Simulation summary

Formula  Case  Theory  Remark  Result
Al(dmap)I2* → AlI<sub>2</sub>* + dmap* on NiAl(100) terminated by Al  dmap: 1-dimethylamino-2-propoxide  harmonic transition-state theory on rev-vdW-DF2  this method missed its lab check on barriers; close to its periodic image, so may depend on the cell's size  decadic logarithm of the forward rate coefficient in s⁻¹ at 200 °C 6.0; decadic logarithm of the forward rate coefficient in s⁻¹ at 300 °C 7.3; decadic logarithm of the forward rate coefficient in s⁻¹ at 400 °C 8.2; log₁₀ of the surface reaction probability per collision from the gas phase at 300 °C 0.0
the reaction RuCp2* → Ru(cyclo[CCHCHCHCH])(Cp)* + H* on Ru(0001) precovered with 7.5 CO per nm²  1.59 nm² cell  harmonic transition-state theory on r2SCAN+rVV10//rev-vdW-DF2  the same calculation in rev-vdW-DF2 missed its lab check on clean surfaces' barriers; may be too fast, as any rise to the separated fragments isn't counted  decadic logarithm of the forward rate coefficient in s⁻¹ at 200 °C 9.5; decadic logarithm of the forward rate coefficient in s⁻¹ at 300 °C 10.2; decadic logarithm of the forward rate coefficient in s⁻¹ at 400 °C 10.6
reaction Zr(C2H5)Cp2Cl* → ZrCp2Cl* + C2H5* on Al-terminated D023-ZrAl3(110)  -  harmonic transition-state theory on RPBE//rev-vdW-DF2  -  decadic logarithm of the forward rate coefficient in s⁻¹ at 200 °C 3.8; decadic logarithm of the forward rate coefficient in s⁻¹ at 300 °C 5.3; decadic logarithm of the forward rate coefficient in s⁻¹ at 400 °C 6.3; base-10 logarithm of the per-site reverse rate constant in s⁻¹ at 300 °C and unit coverages 0.7
breakup of surface-bound Ir(C<sub>2</sub>H<sub>4</sub>) into surface-bound Ir and C<sub>2</sub>H<sub>4</sub> fragments on (111)-oriented iridium predosed with nitrogen to a surface density of 5.8 atoms/nm²  periodic surface cell of 1.03 square nanometres  harmonic transition-state theory on RPBE//rev-vdW-DF2  the surface itself rearranges; only an estimate, as no saddle converged  decadic logarithm of the forward rate coefficient in s⁻¹ at 200 °C -13.2; decadic logarithm of the forward rate coefficient in s⁻¹ at 300 °C -8.9; decadic logarithm of the forward rate coefficient in s⁻¹ at 400 °C -5.8; base-10 logarithm of the per-site reverse rate constant in s⁻¹ at 300 °C and unit coverages 1.7
bond scission in SiCl<sub>3</sub>N(CH<sub>3</sub>)<sub>2</sub>* to give N(CH<sub>3</sub>)<sub>2</sub>* and SiCl<sub>3</sub>* on NiSi(010) with a mixed Ni–Si termination (axis convention b < a < c)  -  harmonic transition-state theory on rev-vdW-DF2  this method missed its lab check on barriers; a lower path, on which other bonds change too, may exist; only an estimate, as no saddle converged  decadic logarithm of the forward rate coefficient in s⁻¹ at 200 °C 8.2; decadic logarithm of the forward rate coefficient in s⁻¹ at 300 °C 8.7; decadic logarithm of the forward rate coefficient in s⁻¹ at 400 °C 9.1; base-10 logarithm of the per-site reverse rate constant in s⁻¹ at 300 °C and unit coverages 0.3; log₁₀ of the surface reaction probability per collision from the gas phase at 300 °C -3.2
the reaction RhCp(CO)2* + H* → Rh(CO)2* + CpH* on Rh(211) precovered with 11.2 H per nm²  1.78 nm² cell  harmonic transition-state theory on r2SCAN+rVV10//rev-vdW-DF2  the same calculation in rev-vdW-DF2 missed its lab check on clean surfaces' barriers; an adsorbate's ring lies on the surface, and has nearly left its metal; the barrier may be too low, as DFT didn't follow the whole path; DFT didn't follow the whole path; the slab's lower magnetic state isn't used; may be too fast, as any rise to the separated fragments isn't counted  log10 of the site-normalized forward rate constant in s⁻¹ at unit coverages, 200 °C 4.7; log10 of the site-normalized forward rate constant in s⁻¹ at unit coverages, 300 °C 6.2; log10 of the site-normalized forward rate constant in s⁻¹ at unit coverages, 400 °C 7.2
reaction Mo(CH2CHCH2)Cp(CO)2* → Mo(CH2CHCH)Cp(CO)2* + H* on Mo(110) precovered with 9.1 CO per nm²  periodic surface cell of 1.75 square nanometres  harmonic transition-state theory on r2SCAN+rVV10//rev-vdW-DF2  the same calculation in rev-vdW-DF2 missed its lab check on clean surfaces' barriers; may be too fast, as any rise to the separated fragments isn't counted  decadic logarithm of the forward rate coefficient in s⁻¹ at 200 °C 9.1; decadic logarithm of the forward rate coefficient in s⁻¹ at 300 °C 9.9; decadic logarithm of the forward rate coefficient in s⁻¹ at 400 °C 10.5
the reaction Al(N(CH3)2)F* → Al(N(CH3)2)* + F* on Al/Ru-terminated RuAl(110)  -  harmonic transition-state theory on rev-vdW-DF2  this method missed its lab check on barriers  decadic logarithm of the forward rate coefficient in s⁻¹ at 200 °C 4.0; decadic logarithm of the forward rate coefficient in s⁻¹ at 300 °C 5.7; decadic logarithm of the forward rate coefficient in s⁻¹ at 400 °C 6.9; base-10 logarithm of the per-site reverse rate constant in s⁻¹ at 300 °C and unit coverages 12.6
reaction Al(N(CH3)2)3Cl* → Al(N(CH3)2)2Cl* + N(CH3)2* on Al/Cu-terminated θ-CuAl2(101)  -  harmonic transition-state theory on r2SCAN+rVV10//rev-vdW-DF2  the same calculation in rev-vdW-DF2 missed its lab check on barriers; the surface itself rearranges; the barrier may be too low, as DFT didn't follow the whole path  decadic logarithm of the forward rate coefficient in s⁻¹ at 200 °C 11.6; decadic logarithm of the forward rate coefficient in s⁻¹ at 300 °C 11.8; decadic logarithm of the forward rate coefficient in s⁻¹ at 400 °C 12.0; base-10 logarithm of the per-site reverse rate constant in s⁻¹ at 300 °C and unit coverages 4.3
CH<sub>3</sub>CNHCH<sub>2</sub>(a) → CH<sub>3</sub>CNHCH(a) + H(a) on CoSi<sub>2</sub>(110)-Co/Si  -  harmonic transition-state theory on r2SCAN+rVV10//rev-vdW-DF2  the same calculation in rev-vdW-DF2 missed its lab check on barriers  decadic logarithm of the forward rate coefficient in s⁻¹ at 200 °C 5.9; decadic logarithm of the forward rate coefficient in s⁻¹ at 300 °C 7.3; decadic logarithm of the forward rate coefficient in s⁻¹ at 400 °C 8.3; base-10 logarithm of the per-site reverse rate constant in s⁻¹ at 300 °C and unit coverages 6.8
F loss from MoF<sub>6</sub>* to give MoF<sub>5</sub>* and F* on the Si-terminated (112) facet of tetragonal-phase MoSi<sub>2</sub> already carrying 7.3 H adatoms per nm²  periodic surface cell of 1.24 square nanometres  harmonic transition-state theory on rev-vdW-DF2  this method missed its lab check on clean surfaces' barriers; the layer rearranges into a higher form than its reference, and a lower one may exist; a ligand has nearly left the adsorbed molecule; the surface itself rearranges; the saddle is mainly another motion than the bond's breaking; may be too fast, as any rise to the separated fragments isn't counted  decadic logarithm of the forward rate coefficient in s⁻¹ at 200 °C 9.0; decadic logarithm of the forward rate coefficient in s⁻¹ at 300 °C 9.6; decadic logarithm of the forward rate coefficient in s⁻¹ at 400 °C 10.1
reaction vtms* → Si(CH3)3* + CH2CH* on Al/Cu-terminated η2-CuAl(001) (axes b < c < a)  vtms: vinyltrimethylsilane, SiC5H12  harmonic transition-state theory on r2SCAN+rVV10//rev-vdW-DF2  the same calculation in rev-vdW-DF2 missed its lab check on barriers  decadic logarithm of the forward rate coefficient in s⁻¹ at 200 °C -5.8; decadic logarithm of the forward rate coefficient in s⁻¹ at 300 °C -2.5; decadic logarithm of the forward rate coefficient in s⁻¹ at 400 °C -0.2; base-10 logarithm of the per-site reverse rate constant in s⁻¹ at 300 °C and unit coverages 4.9; log₁₀ of the surface reaction probability per collision from the gas phase at 300 °C -6.2